Task: estimate the r²SCAN+rVV10 result for an inhibitor layer of FC6H4NH2 (bound by FC6H4NH2 → C6H5NF* + ½ H2) on clean Ru(0001) surface (1.57 nm² cell, 0.6 molecules per nm²).
Answer: mean d_N-Ru at the adsorbate-surface interface 2.11 Å, mean d_C-Ru at the adsorbate-surface interface 2.27 Å, mean Bader charge summed over the atoms of a molecule's largest adsorbed fragment -0.71 e and change in the cell's dipole moment from the uninhibited surface (positive if its positive end points outward) 0.41 e Å